Task: estimate the r2SCAN+rVV10 result for a slab model of the orthorhombic Pca21 ZrO2 (101) surface (free-standing, 8 cation layers) (polar direction c, O → 2 Cl exchanges at a density of 1 per 37 Å² per surface, face signs follow the as-cut polarization) (remark: not checked against measurements; the film left that phase as it relaxed, and what it became depends on the search).
Answer: cation layer 7–8 spacing change vs. bulk (layer 1 at the positive polar face) -16.0 %

Task: estimate the B3LYP-D4/C-PCM with 12 explicit outer waters result for [Co(C3H4N2)(H2O)5]2+ in water (octahedral, quartet, ligand bound by 1 ring N, protonated at ring N; ligand, in any protonation state: pyrazole).
Answer: Co–N(ligand ring) bond length (mean) 2.097 Å, mean cobalt–oxygen distance for inner-sphere water ligands 2.154 Å, count of donated hydrogen bonds to outer-sphere water 11 and total number of HBs accepted from the outer solvating waters 3